r2SCAN meta-GGA run on MgNiGe3 in Cmmm, No. 65 finished: electrons per atom (filled shells, Ni 3d) = 8.9, band centre from the Fermi level (filled shells, Ni 3d) = -2.69 eV, electrons per atom (filled shells, Ge 4s) = 1.5, band centre from the Fermi level (filled shells, Ge 4s) = -9.13 eV, electrons per atom (filled shells, Ge 4p) = 3.0, band centre from the Fermi level (filled shells, Ge 4p) = -3.98 eV
r2SCAN meta-GGA run on BaSr5Ag in P21/m finished: electrons per atom (filled shells, Ba 5p) = 6.0, band centre from the Fermi level (filled shells, Ba 5p) = -14.60 eV, electrons per atom (filled shells, Ag 4d) = 9.9, band centre from the Fermi level (filled shells, Ag 4d) = -4.92 eV
r2SCAN meta-GGA run on PtPb in P6_3/mmc, No. 194 finished: electrons per atom (filled shells, Pt 5d) = 9.0, band centre from the Fermi level (filled shells, Pt 5d) = -3.26 eV, electrons per atom (filled shells, Pb 6s) = 1.7, band centre from the Fermi level (filled shells, Pb 6s) = -8.69 eV, electrons per atom (filled shells, Pb 6p) = 2.3, band centre from the Fermi level (filled shells, Pb 6p) = -3.49 eV
r2SCAN+rVV10 run on C16H19ClO2S in P-1, No. 2 finished: electrons per atom (filled shells, C 2p) = 2.8, band centre from the valence band top (filled shells, C 2p) = -4.91 eV, electrons per atom (filled shells, H 1s) = 0.7, band centre from the valence band top (filled shells, H 1s) = -5.09 eV, electrons per atom (filled shells, O 2p) = 4.5, band centre from the valence band top (filled shells, O 2p) = -4.13 eV
r2SCAN+rVV10 run on Ba5SiO4Br6 (barium bromosilicate) in C2/c, No. 15 finished: electrons per atom (filled shells, Ba 5p) = 5.9, band centre from the valence band top (filled shells, Ba 5p) = -10.80 eV, electrons per atom (filled shells, Si 3p) = 0.9, band centre from the valence band top (filled shells, Si 3p) = -3.06 eV, electrons per atom (filled shells, O 2p) = 5.3, band centre from the valence band top (filled shells, O 2p) = -1.51 eV
r2SCAN+rVV10 run on Co5RhTe12 in C2/m, No. 12 finished: electrons per atom (filled shells, Co 3d) = 8.0, band centre from the Fermi level (filled shells, Co 3d) = -1.61 eV, electrons per atom (filled shells, Rh 4d) = 8.4, band centre from the Fermi level (filled shells, Rh 4d) = -2.72 eV, electrons per atom (filled shells, Te 5s) = 1.9, band centre from the Fermi level (filled shells, Te 5s) = -11.45 eV
r2SCAN meta-GGA run on Cu3SiSe2S2 in C2 finished: electrons per atom (filled shells, Cu 3d) = 9.7, band centre from the Fermi level (filled shells, Cu 3d) = -2.13 eV, electrons per atom (filled shells, Si 3p) = 2.2, electrons per atom (filled shells, Se 4p) = 4.7, band centre from the Fermi level (filled shells, Se 4p) = -3.56 eV, electrons per atom (filled shells, S 3p) = 4.8
r2SCAN+rVV10 run on C13H19N3O5 in P2_1, No. 4 finished: electrons per atom (filled shells, C 2p) = 2.6, band centre from the valence band top (filled shells, C 2p) = -5.51 eV, electrons per atom (filled shells, H 1s) = 0.5, band centre from the valence band top (filled shells, H 1s) = -6.92 eV, electrons per atom (filled shells, O 2p) = 4.8, band centre from the valence band top (filled shells, O 2p) = -4.37 eV
r2SCAN meta-GGA run on Ca5As3H in P6_3/mcm, No. 193 finished: electrons per atom (filled shells, As 4s) = 1.8, band centre from the valence band top (filled shells, As 4s) = -10.53 eV, electrons per atom (filled shells, As 4p) = 4.9, band centre from the valence band top (filled shells, As 4p) = -2.42 eV, electrons per atom (filled shells, H 1s) = 1.6, band centre from the valence band top (filled shells, H 1s) = -4.42 eV
r2SCAN+rVV10 run on MgInTe2 in R-3m finished: electrons per atom (filled shells, In 5s) = 1.5, band centre from the Fermi level (filled shells, In 5s) = -4.56 eV, electrons per atom (filled shells, In 5p) = 1.5, electrons per atom (filled shells, Te 5s) = 1.8, band centre from the Fermi level (filled shells, Te 5s) = -11.47 eV, electrons per atom (filled shells, Te 5p) = 4.8
r2SCAN meta-GGA run on TiNb3Mn8 in Cm finished: electrons per atom (filled shells, Ti 3d) = 2.9, band centre from the Fermi level (filled shells, Ti 3d) = -1.58 eV, electrons per atom (filled shells, Nb 4d) = 4.4, band centre from the Fermi level (filled shells, Nb 4d) = -2.02 eV, electrons per atom (filled shells, Mn 3d) = 5.7, band centre from the Fermi level (filled shells, Mn 3d) = -2.80 eV
r2SCAN meta-GGA run on Zr4GeC2 in Cmcm, No. 63 finished: electrons per atom (filled shells, Zr 4d) = 2.9, band centre from the Fermi level (filled shells, Zr 4d) = -2.40 eV, electrons per atom (filled shells, Ge 4s) = 1.3, band centre from the Fermi level (filled shells, Ge 4s) = -8.89 eV, electrons per atom (filled shells, Ge 4p) = 3.1, band centre from the Fermi level (filled shells, Ge 4p) = -2.70 eV
r2SCAN+rVV10 run on Ag2ScGaSe4 in I-4, No. 82 finished: electrons per atom (filled shells, Ag 4d) = 9.8, band centre from the valence band top (filled shells, Ag 4d) = -2.89 eV, electrons per atom (filled shells, Sc 3d) = 1.6, band centre from the valence band top (filled shells, Sc 3d) = -1.88 eV, electrons per atom (filled shells, Ga 4s) = 1.0, band centre from the valence band top (filled shells, Ga 4s) = -7.38 eV
r2SCAN meta-GGA run on SrAg2Al2 in I4/mmm finished: electrons per atom (filled shells, Ag 4d) = 9.8, band centre from the Fermi level (filled shells, Ag 4d) = -5.46 eV, electrons per atom (filled shells, Al 3p) = 2.5, band centre from the Fermi level (filled shells, Al 3p) = -2.70 eV
r2SCAN meta-GGA run on Ti2Pt3Ga in P2/m, No. 10 finished: electrons per atom (filled shells, Ga 4p) = 2.4, band centre from the Fermi level (filled shells, Ga 4p) = -4.66 eV
r2SCAN meta-GGA run on La2Pd3InAl4 in P-4m2 finished: electrons per atom (filled shells, In 5s) = 1.0, band centre from the Fermi level (filled shells, In 5s) = -6.36 eV, electrons per atom (filled shells, In 5p) = 2.2, band centre from the Fermi level (filled shells, In 5p) = -3.04 eV, electrons per atom (filled shells, Al 3p) = 2.1, band centre from the Fermi level (filled shells, Al 3p) = -2.53 eV
r2SCAN meta-GGA run on BiScTeO6 in P-31c, No. 163 finished: electrons per atom (filled shells, Te 5s) = 0.7, band centre from the valence band top (filled shells, Te 5s) = -9.80 eV, electrons per atom (filled shells, Te 5p) = 1.2, band centre from the valence band top (filled shells, Te 5p) = -5.83 eV, electrons per atom (filled shells, O 2p) = 5.0, band centre from the valence band top (filled shells, O 2p) = -2.95 eV
r2SCAN meta-GGA run on Ba2La2Ge4O13 in C2/c, No. 15 finished: electrons per atom (filled shells, Ge 4s) = 0.5, band centre from the valence band top (filled shells, Ge 4s) = -6.45 eV, electrons per atom (filled shells, Ge 4p) = 1.0, band centre from the valence band top (filled shells, Ge 4p) = -3.40 eV, electrons per atom (filled shells, O 2p) = 5.0, band centre from the valence band top (filled shells, O 2p) = -1.69 eV
r2SCAN+rVV10 run on ScTeSe4 in C2/m, No. 12 finished: electrons per atom (filled shells, Sc 3d) = 1.6, electrons per atom (filled shells, Te 5s) = 1.9, band centre from the Fermi level (filled shells, Te 5s) = -11.92 eV, electrons per atom (filled shells, Te 5p) = 3.2, electrons per atom (filled shells, Se 4p) = 4.5, band centre from the Fermi level (filled shells, Se 4p) = -2.14 eV
r2SCAN meta-GGA run on Sr5La6Nb4O24 in C2/c finished: electrons per atom (filled shells, O 2p) = 4.9, band centre from the valence band top (filled shells, O 2p) = -1.67 eV
r2SCAN meta-GGA run on ZrTi2NiPd3As4 in Pm, No. 6 finished: electrons per atom (filled shells, Zr 4d) = 3.0, band centre from the Fermi level (filled shells, Zr 4d) = -3.09 eV, electrons per atom (filled shells, Ti 3d) = 2.9, band centre from the Fermi level (filled shells, Ti 3d) = -2.24 eV, electrons per atom (filled shells, Ni 3d) = 8.9, band centre from the Fermi level (filled shells, Ni 3d) = -2.16 eV
r2SCAN meta-GGA run on SrCoZn2Ga in P4/mmm finished: electrons per atom (filled shells, Co 3d) = 8.1, band centre from the Fermi level (filled shells, Co 3d) = -2.15 eV, electrons per atom (filled shells, Zn 3d) = 10, band centre from the Fermi level (filled shells, Zn 3d) = -7.38 eV, electrons per atom (filled shells, Ga 4s) = 1.5, band centre from the Fermi level (filled shells, Ga 4s) = -6.46 eV
r2SCAN meta-GGA run on TiNiSn (titanium nickel tin) in Pnma, No. 62 finished: electrons per atom (filled shells, Ti 3d) = 2.9, band centre from the Fermi level (filled shells, Ti 3d) = -1.78 eV, electrons per atom (filled shells, Ni 3d) = 8.9, band centre from the Fermi level (filled shells, Ni 3d) = -2.12 eV, electrons per atom (filled shells, Sn 5s) = 1.4, band centre from the Fermi level (filled shells, Sn 5s) = -8.26 eV
r2SCAN meta-GGA run on Mg2Ti3O8 in C2/m, No. 12 finished: electrons per atom (filled shells, Ti 3d) = 2.0, band centre from the valence band top (filled shells, Ti 3d) = -3.18 eV, electrons per atom (filled shells, O 2p) = 5.0, band centre from the valence band top (filled shells, O 2p) = -2.32 eV
r2SCAN meta-GGA run on BaSrGdNbO6 in P-1, No. 2 finished: electrons per atom (filled shells, Ba 5p) = 5.9, band centre from the valence band top (filled shells, Ba 5p) = -10.47 eV, electrons per atom (filled shells, Gd 5d) = 1.3, band centre from the valence band top (filled shells, Gd 5d) = -2.35 eV, electrons per atom (filled shells, Gd 4f) = 7.1, band centre from the valence band top (filled shells, Gd 4f) = -1.79 eV
r2SCAN+rVV10 run on WTe2 (tungsten telluride) in P-6m2, No. 187 finished: electrons per atom (filled shells, W 5d) = 5.2, band centre from the valence band top (filled shells, W 5d) = -2.43 eV, electrons per atom (filled shells, Te 5s) = 1.8, band centre from the valence band top (filled shells, Te 5s) = -11.40 eV, electrons per atom (filled shells, Te 5p) = 4.1, band centre from the valence band top (filled shells, Te 5p) = -3.20 eV
r2SCAN meta-GGA run on Sn2Ta2O7 in Fd-3m finished: electrons per atom (filled shells, O 2p) = 4.9, band centre from the valence band top (filled shells, O 2p) = -4.66 eV
r2SCAN+rVV10 run on C13H13N3O in Pc, No. 7 finished: electrons per atom (filled shells, C 2p) = 2.8, band centre from the valence band top (filled shells, C 2p) = -5.22 eV, electrons per atom (filled shells, H 1s) = 0.7, band centre from the valence band top (filled shells, H 1s) = -6.25 eV, electrons per atom (filled shells, O 2p) = 4.7, band centre from the valence band top (filled shells, O 2p) = -3.42 eV
r2SCAN meta-GGA run on LiAc2BiS5 in Cmc2_1, No. 36 finished: electrons per atom (filled shells, S 3p) = 4.7, band centre from the valence band top (filled shells, S 3p) = -1.90 eV
r2SCAN meta-GGA run on Zr6Ge2B in P-62m, No. 189 finished: electrons per atom (filled shells, B 2p) = 2.6, band centre from the Fermi level (filled shells, B 2p) = -2.00 eV
r2SCAN meta-GGA run on MnRh2Zn in P4/mmm, No. 123 finished: electrons per atom (filled shells, Mn 3d) = 5.5, band centre from the Fermi level (filled shells, Mn 3d) = -2.80 eV, electrons per atom (filled shells, Rh 4d) = 8.6, band centre from the Fermi level (filled shells, Rh 4d) = -2.38 eV, electrons per atom (filled shells, Zn 3d) = 10, band centre from the Fermi level (filled shells, Zn 3d) = -6.81 eV
r2SCAN meta-GGA run on CoGaGe in F-43m, No. 216 finished: electrons per atom (filled shells, Co 3d) = 8.1, band centre from the Fermi level (filled shells, Co 3d) = -1.60 eV, electrons per atom (filled shells, Ga 4s) = 1.1, band centre from the Fermi level (filled shells, Ga 4s) = -6.77 eV, electrons per atom (filled shells, Ga 4p) = 2.0, band centre from the Fermi level (filled shells, Ga 4p) = -4.39 eV